* Y–Al–O glass (36 at.% Y, 4 at.% Al and 60 at.% O): r²SCAN (remark: a learned potential made the glass) ε(0) 16.0
* Zn–Ga–Sn–O glass (25.1 at.% Zn, 14.1 at.% Ga, 4.8 at.% Sn and 55.9 at.% O): r²SCAN (remark: a learned potential made the glass) ε(0) 12.8
* Al–Zr–Hf–O glass (26 at.% Al, 6.4 at.% Zr, 5.3 at.% Hf and 62.3 at.% O): r²SCAN (remark: a learned potential made the glass) ε(0) 12.2
* GeAsSe glass (atomic ratio Ge:As:Se = 40:21:39): r²SCAN (remark: a learned potential made the glass) ε(0) 17.5
* amorphous Nb35Al33Zr19Si13 oxide: r²SCAN (remark: a learned potential made the glass) ε(0) 13.6
* Si–Al–O–N glass (33.8 at.% Si, 7.9 at.% Al, 15.7 at.% O and 42.5 at.% N): r²SCAN (remark: a learned potential made the glass) ε(0) 7.87
* GeSbSeS glass (atomic ratio Ge:Sb:Se:S = 40:16:21:23): r²SCAN (remark: a learned potential made the glass) ε(0) 20.7
* GeSiSbTe glass (atomic ratio Ge:Si:Sb:Te = 29:24:16:31): r²SCAN (remark: a learned potential made the glass) ε(0) 26.3
* Hf–Al–Nb–O glass (24.7 at.% Hf, 7.9 at.% Al, 1.7 at.% Nb and 65.6 at.% O): r²SCAN (remark: a learned potential made the glass) ε(0) 18.3
* GeAsTeS glass (atomic ratio Ge:As:Te:S = 41:13:25:21): r²SCAN (remark: a learned potential made the glass) ε(0) 21.5
* amorphous Hf43Al37Ti20 oxide: r²SCAN (remark: a learned potential made the glass) ε(0) 17.5
* Hf–Si–Al–O–N glass (13.2 at.% Hf, 11.4 at.% Si, 11.1 at.% Al, 61.1 at.% O and 3.2 at.% N): r²SCAN (remark: a learned potential made the glass) ε(0) 9.88